DFT results

Nd2MgO4 in Pnma; DFT (r2SCAN); static dielectric constant 20.2